r2SCAN predicts that the Th-Al compound Th<sub>2</sub>Al<sub>7</sub> in Pbam, #55 has an absorption of a small sphere in water (400 to 700 nm) of 9.6 μm²/μm³ and an absorption of a small sphere in water (700 to 1350 nm) of 2.8 μm²/μm³.